Compound	Space group	Method	Mean Bader charge (Na) [e]	Mean Bader charge (Ni) [e]	Mean Bader charge (F) [e]
orthorhombic NiNa<sub>2</sub>F<sub>4</sub>	Pbca, orthorhombic	r²SCAN+U	0.90	1.47	-0.82